Computed values

Task: estimate the HSE06 result for C on Si's site next to C on Si's site in 4H-SiC in P63mc (4H polytype, charge +1, spin 1/2, on the quasi-cubic site of Si and the quasi-cubic site of Si, about C1 symmetry).
Answer: net spin on all the C atoms 0.94 electrons and net spin on all the Si atoms 0.07 electrons